{"compound": "LiSm3SiS7", "space_group": "P6_3", "method": "r²SCAN+rVV10", "atomic volume [Å³/atom]": 20.6}
{"compound": "CsBrF2", "space_group": "P4/mmm", "method": "r²SCAN+rVV10", "atomic volume [Å³/atom]": 25.6}
{"compound": "ordered Na0.5Li0.5Pd", "space_group": "P-6m2", "method": "r²SCAN", "atomic volume [Å³/atom]": 15.3}
{"compound": "Ca2Mg2Zn", "space_group": "I4/mmm", "method": "GGA-PBEsol", "atomic volume [Å³/atom]": 25.8}